Crystal & Space group & Case & Functional & Remark & Minimum K–N interatomic distance in charge state +3 [Å] & K dopant offset from the lattice site at q = +3 [Å] & Minimum K–N interatomic distance in charge state +2 [Å] & K dopant offset from the lattice site at q = +2 [Å] & Minimum K–N interatomic distance in charge state +1 [Å] & K dopant offset from the lattice site at q = +1 [Å] \\
\hline
CN4Si2 & Aea2 & point defect K_C & DD-RSH-CAM & this charge state isn't settled & 2.90 & 1.58 & 2.76 & 1.35 & 2.53 & 1.22 \\